First-principles data

Compound & System & Functional & Remark & Result \\
\hline
glassy Ga2O3 & O atom (bonded to 3 Ga; 2.70 Å from the defect) at interstitial H (charge -1; as H on metal; nearest metals Ga at 1.5 Å, Ga at 2.6 Å, Ga at 2.6 Å, Ga at 2.7 Å and Ga at 3.4 Å) & r2SCAN & not checked against measurements; a learned potential made the glass; usually not the lowest form at this charge; without the cell's charged background, about 0.2 eV higher per unit of positive charge; with the core hole its sign may differ & O 1s XPS binding energy shift (initial-state approximation) referenced to the mean of all O sites in the defect-free film -0.79 eV; O 1s binding energy shift in the initial-state approximation, relative to the same atom without the defect -0.01 eV \\
oxygen vacancy close to the Si(001)–SiO2 interface in structural model 3 & 0.9 Å into the Si from interface 1, total charge 0, reaction: among the atoms of Si-Si + NH3, a step that breaks N-H and forms Si-H & RPBE & one path at one site in one model; a more direct path may be much lower; not checked against measurements & transition-state energy relative to the isolated neutral site and gas-phase NH3 1.11 eV \\